Computed values

1. surface reaction Ta(CH3)2(NH2)Cl2* → Ta(CH3)(NH2)Cl2* + CH3* on the N termination of ε-phase TaN(10-11): harmonic transition-state theory on optB88-vdW//rev-vdW-DF2 (remark: the same calculation in rev-vdW-DF2 missed its lab check on barriers) common logarithm of the rate constant of the back reaction in s⁻¹ per site, at 300 °C and unit coverages 2.9
2. gas-phase ligand metathesis of bis(cyclopentadienyl)dihydridotungsten with SiCl4 giving chlorobis(cyclopentadienyl)hydridotungsten and SiHCl3: transition-state theory with Eckart tunneling on PBE0-D3(BJ)//ωB97X-D3(BJ) (remark: not checked against measurements) log10 of the high-pressure-limit rate constant (cm³ molecule⁻¹ s⁻¹) at 100 °C -34.7, log10 of the high-pressure-limit rate constant (cm³ molecule⁻¹ s⁻¹) at 200 °C -30.5, log10 of the high-pressure-limit rate constant (cm³ molecule⁻¹ s⁻¹) at 300 °C -27.8, log10 of the high-pressure-limit rate constant (cm³ molecule⁻¹ s⁻¹) at 400 °C -25.9
3. copper (Cu) (space group Fm-3m), substitutional Zr-S pair (both on Cu sites), supercell with 108 lattice sites: RPBE on rescaled r2SCAN geometries (remark: the same calculation in r2SCAN missed its lab check on indium's pairs in Cu and Ag) E_b of the most stable configuration found (E_b > 0 for attraction) 0.470 eV
4. amorphous HfO2 film on amorphous SiO2, Hf atom (bonded to 5 O at 1.95 to 2.42 Å and 1 F at 2.17 Å; bonded to the added F; 0.7 Å into the amorphous HfO2 from the interface) at an O vacancy with added F (charge +1; 1.2 Å into the amorphous HfO2 from the interface) in a stack: r2SCAN ΔSCF on HSE06 geometries (remark: atoms' shifts narrowly missed their lab check; one small model of the interface; includes a wider rearrangement of the stack; the frozen core made Hf's shifts 21% too large in test molecules) ΔBE (Hf 4f, same atom, with defect minus without) 0.54 eV
5. dissociation of adsorbed SiH2Cl2 into adsorbed SiH2Cl and Cl on the F-covered, Si-terminated NbSi2(10-12) surface (16.3 F nm⁻²), simulation cell of 1.53 nm² in the surface plane: harmonic transition-state theory on RPBE//rev-vdW-DF2 (remark: the layer has a lower arrangement that the search missed; the barrier may be far too high, as the path may not begin at the reactant's lowest pose; the surface itself rearranges; counts from the reactant's rearranged layer; the top may be too high, as its layer is in a higher form than the reactant's; may include a further rebuilding of the surface) log10(s_r) at 300 °C, with s_r the reactive sticking coefficient without blocking by the layer -60.2
6. amorphous WO3 network, reaction W-O + H2S → W-SH + H-O of one molecule with one W-O bond, reactant geometry with the molecule by one typical bond, r(W–O) = 1.93 Å, θ(W–O–W) = 109°, CN(attacked W) = 6 O, CN(leaving O) = 2 W: r2SCAN+rVV10 (remark: a learned potential made the glass; its cells are open ones, with large voids) internuclear distance r between the attacked tungsten and the leaving oxygen 1.93 Å, distance between the attacked W and the S of the molecule 4.58 Å, distance between the S of the molecule and the transferred H 1.34 Å, leaving O–transferred H separation 2.99 Å
7. rutile GeO2 with 3.7 substitutions per nm² (2 Br for one O) on its originally clean (110) facet, lateral cell area of 1.07 nm²: rev-vdW-DF2//r2SCAN+rVV10 (remark: a rebuilt layer, which a real surface needn't reach; sensitive to the slab's thickness; this coverage is unstable against its neighbours, or a lower structure was missed) shift of the vacuum level from the unmodified surface, relative to the potential deep in the slab -0.07 eV
8. MgO(100) with 2 F substituted for each O at 0.7 per nm², from the bare surface, recoil ejection of F from the surface, outermost surface F, 2-fold coordinated to Mg, kicked straight out along the normal, lateral cell area 1.41 nm², 0 K: r2SCAN (remark: not checked against measurements) ΔE for removal of neutral F to infinity (all atoms frozen) 6.91 eV
9. indium gallium oxide (amorphous, 2 In per 1 Ga), O atom (bonded to 1 In and 2 Ga at 1.83 to 2.21 Å), no defects, quench #4: HSE06 on r2SCAN geometries (remark: such values missed their lab check; a learned potential made the glass) NQCC C_Q for ¹⁷O 5.18 MHz
10. perovskite-type BaTiO3 in which sodium replaces 1 of the barium atoms and fluorine replaces 1 of the oxygen atoms in 8 formula units, lowest-energy configuration found, zero stress, space group P1, pseudocubic axes with a ≤ b ≤ c: PBEsol (remark: not checked against measurements; functionals give different space groups) lattice parameter a 3.932 Å, unit cell parameter b 3.975 Å, c 4.034 Å, V/Z 63.05 Å^3, mean angle subtended at a shared anion by adjacent octahedral cations 172.4 °, maximum lattice angle deviation from 90° 0.2 °
11. Si0.5Ge0.5(100)-(2×1), with one Cl on each dimer atom, etch step (*Si)2SiCl2 + Cl(g) → (*Si)SiCl3 + *Si• (Cl• breaking the Si-Si back bond; once the site has reacted with 1 Cl2), at a site where one Si atom starts bonded to Cl at 2.04, Cl at 2.06, Si at 2.33, Si at 2.34 Å, 1.22 nm² cell: HSE06-D3(BJ)//r2SCAN+rVV10 (remark: not checked against measurements; includes the strain of a crowded layer; its electronic state is in doubt; one random arrangement of the alloy; without the halogen atom's spin-orbit coupling) reaction energy from the separated reactants to the product, at the best site found -2.45 eV
12. gas-phase ion-pair formation e⁻ + PH2(hmds) → PH2⁻ + hmds⁺ (rearranged) + e⁻, hmds: bis(trimethylsilyl)amido: B2GP-PLYP-D3(BJ)//ωB97X-D3(BJ) (remark: not checked against measurements) thermochemical threshold at 0 K 7.84 eV
13. heavily beryllium-doped BAs (F-43m, 1.1×10²¹ dopant atoms/cm³ on 3.12% of the boron sites), periodic dopants in the neutral charge state, lattice vectors of the r2SCAN-relaxed undoped host, spin-orbit effects omitted: TASK on r2SCAN geometries (remark: the same calculation in HSE06 missed its lab check) calculated ΔE_g on doping (host-like band edges) -0.051 eV
14. product complex of the gas-phase abstraction Cu(Me-amd) + O → Cu(CH3NC(CH3)NCH2) + OH, triplet; Me-amd: N,N'-dimethylacetamidinate: ωB97M-V//ωB97X-D3(BJ) (remark: not checked against measurements) enthalpy change from the free reactants at 298 K -350.9 kJ/mol
15. zinc-blende cadmium sulfide (space group F-43m), substitutional bismuth impurity at the cadmium site: DD-RSH-CAM (remark: a further charge may be stable) highest thermodynamically stable charge state 2 e, lowest stable defect charge state 0.00 e
16. aqueous etch step in which HF and H3O⁺ together break the Si-O bond of the Zr-silicate cluster SiF3-OZr(OH)3, microsolvated by 3 additional H2O, c(preassociated etchant) = 1 mol/L, associative path: r2SCAN-D4/SMD//B3LYP-D4 (remark: this method missed its lab check; includes the metal's uptake of water; the metal may hold too few waters; forms with a further bridge, which can be much lower, were left out) complexation free energy at 25 °C (reactant complex minus separated reactants) -57.5 kJ/mol, Gibbs free energy of the first transition state (Si-F bond formation and H transfer) relative to the separated reactants at 25 °C -47.0 kJ/mol, relative Gibbs energy of intermediate 1 (adduct, 25 °C, separated reactants = 0) -75.6 kJ/mol, Gibbs free energy of the second transition state (H transfer) relative to the separated reactants at 25 °C -49.7 kJ/mol, free energy of intermediate 2 (an adduct) with respect to the isolated reactants at 25 °C -57.3 kJ/mol, ΔG(TS3, Si–O formation) vs. separated reactants at 25 °C -43.9 kJ/mol
17. cyclic surface species cyclo[C(CH2CH3)CH2CH2CH2CH2] on the mixed cobalt/silicon-terminated CoSi2(110) face: RPBE//rev-vdW-DF2 (remark: the same calculation in rev-vdW-DF2 missed its lab check) formation energy w.r.t. CH4(g) + H2(g) 6.96 eV
18. interstitial H in amorphous Sn-Zn oxide (Sn:Zn = 1:1), mean over sites: DD-PBE0 + transition-state theory with r2SCAN prefactors (remark: a learned potential made the glass; not checked against measurements; only 5 of 18 sites gave a value; in r2SCAN it would probably ionise first at most sites; a larger cell would probably lower r2SCAN's barrier at some sites) log10(rate/s⁻¹) at T = 100 °C, hydroxyl formation from H bound to metal, lowest-barrier hop, defect charge -1 3.2, log10(rate/s⁻¹) at T = 250 °C, hydroxyl formation from H bound to metal, lowest-barrier hop, defect charge -1 6.1, log10(rate/s⁻¹) at T = 400 °C, hydroxyl formation from H bound to metal, lowest-barrier hop, defect charge -1 7.7
19. the gas-phase silylation Ta((CH3)3CN)(N(CH3)2)3 + SiHCl3 → Ta((CH3)3CN)(N(CH3)2)2(SiCl3) + HN(CH3)2: ωB97X-D3(BJ) relative entropy ΔS of the singlet TS in step 1 of 2 at 298 K and 1 bar (separated reactants as zero) -160.0 J/(mol K), zero-point part of the activation enthalpy with respect to the separated reactants in step 1 of the 2-step singlet mechanism -3.5 kJ/mol
20. an In vacancy near the interface of HfO2 on In-terminated InAs(001), 0.2 Å into the InAs from interface 2, the lower cation-terminated (001) face of InAs against HfO2, at a site bonded to 2 As + 3 O: HISS (remark: one site in one model; one charge is only metastable; includes a wider rearrangement of the stack; the defect moves or rebonds away from this site; not converged with the cell's size; the same calculation in HSE06 missed its lab check) (+1/-1) charge transition level above the VBM of InAs 0.74 eV, (-2/-3) charge transition level above the VBM of InAs 0.86 eV
21. titanium nitride (TiN) (space group Fm-3m), vacancy-mediated antimony diffusion, substituting for Ti, as a complex with a vacant Ti site: r2SCAN QTAIM charge of Sb in the ground-state configuration 2.35 e, Sb magnetic moment in the lowest-energy configuration 0 μ_B, ground-state relaxation volume 4.5 Å^3, shortest Sb-N distance in the lowest-energy state 2.06 Å
22. Co (space group P63/mmc), free-standing 1.19 nm thick (0001) film, 6 atomic layers, with 9.6 H atoms/nm² adsorbed in an ordered layer on the top face, 300 K, current along [11-20]: r2SCAN on rescaled PBEsol geometries (remark: not checked against measurements) ballistic conductance divided by width (G_b/W) 12.9 G₀/nm, ballistic conductance per unit area 0.833 ×10¹⁵ S/m², area-normalized ballistic conductance relative to bulk 0.785, conductivity normalised by its bulk value at the same constant τ 0.679, percentage of ballistic conductance carried by majority-spin electrons 52 %
23. unpassivated germanium (100) in the p(2×2) tilted-dimer structure, C atom (in C2H5; bonded to 3 H and C) of reacted GaEt3 (split into C4H10Ga (on Ge) and C2H5 (on Ge)), coverage 0.78 × 10¹⁴ cm⁻²: r2SCAN ΔSCF on r2SCAN+rVV10 geometries (remark: not checked against measurements; other products may be lower) C 1s core-level shift (CLS) referenced to the C atom with 3 H and one C as neighbors in an isolated GaEt3 molecule -0.95 eV, initial-state part of the C 1s shift (relative to C bonded to 3 H and C in gaseous GaEt3) 0.84 eV, screening contribution to the C 1s CLS vs. C bonded to 3 H and C in gas-phase triethylgallium -1.79 eV
24. the reaction Co(acac)2* → Co(CH3C(O)CHC(CH2)O)(acac)* + H* on Co/Si-terminated CoSi(100) precovered with 14.1 Si per nm², 1.56 nm² cell, acac: acetylacetonate: harmonic transition-state theory on rev-vdW-DF2 (remark: this method missed its lab check on clean surfaces' barriers; the surface itself rearranges; may be too fast, as any rise to the separated fragments isn't counted) log10 of the reactive sticking probability at 300 °C 0.0